Simulation summary

atom of tantalum in place of silicon at the coincidence boundary between the Si-terminated (111) face of CoSi$_{2}$ and (0001)-oriented β-Si$_{3}$N$_{4}$, one solute atom per 0.49 nm², matched at 4:1 surface cells, rotated by 0°, Si3N4 strained by -1.2% and -1.2% / DFT-r2SCAN (remark: not checked against measurements; an idealized interface, with no sites tried inside the Si3N4; depends on the coverage, as the cell is narrow; the fracture surfaces are metastable) / free-surface segregation energy from a substitutional site in bulk CoSi2 (negative if bound) (solute on the CoSi2 fracture surface): -0.44 eV